Calculated properties

| formula | case | theory | remark | log10 of the net rate per site in s⁻¹ at 250 °C, for this reaction in the absence of competing ones | log10 of the net rate per site in s⁻¹ at 400 °C, for this reaction in the absence of competing ones | log10 of the net rate per site in s⁻¹ at 550 °C, for this reaction in the absence of competing ones |
|---|---|---|---|---|---|---|
| amorphous SiO2 with a methylated surface, used as a model of SiOCH, having 2.8 Si-CH3 and 1.4 OH per square nanometer | reaction O-[C3H9Si]* + MoO2Cl2 → O-MoOCl2(O[C3H9Si])* at a full inhibitor layer of (dimethylamino)trimethylsilane (bound by SiMe3(NMe2) + H* → SiC3H9* + C2H7N; 0.7 per nm²), 1.45 nm² supercell, gas pressure 10 Pa | transition-state theory on optB88-vdW//r2SCAN+rVV10 | not checked against measurements; one patch of a glass that a learned potential made; the product can fall back, so it assumes a further step that takes 1 s; the slab may have a lower form; with estimated vibrations | -11.2 | -10.2 | -11.0 |